DFT results

We ran PBEsol on r2SCAN+rVV10 geometries on a self-supporting (001)-cut sheet of tetragonal anatase (I41/amd) TiO2 made up of 6 layers of cations (2×2 cell, with 8 H2O taken up on each face per 57 Å² cell) (remark: not checked against measurements; these methods wrongly put other TiO2 phases below rutile) and found that its total energy referenced to the bulk P42/mnm rutile phase and isolated H2O molecules (T = 0 K) is -342.2 meV per cation and its bulk energy difference ΔE (parent crystal minus P42/mnm rutile) is -63.4 meV per cation.